Computed values

| Compound | Symmetry | Case | Theory | Remark | Density of states N(E) averaged over approximately EF ± 0.4 eV [states/eV per atom] |
|---|---|---|---|---|---|
| MgCu2-type SrAl₂ | Fd3̄m, cubic | neutral Sr-site vacancy, 48-atom cell | DFT-PBEsol | doubtful: the average over energy may be far from the value at the Fermi level itself, and can even change the other way | 0.550 |
| LiTi₃S₆ | P3̄m1, trigonal | neutral Li-site vacancy, 40-atom cell | GFN1-xTB (tight binding) | doubtful: it relaxed to a cell whose proportions differ from the given one's by over 8% | 0.755 |
| Pb₃C₂Ge | P3m1, trigonal | B on the C site (site 2 of 2), 25% B | DFT-r2SCAN | - | 0.222 |
| Mo₃Co₂Si₃ | Cmcm, orthorhombic | - | DFT-PBEsol | - | 0.807 |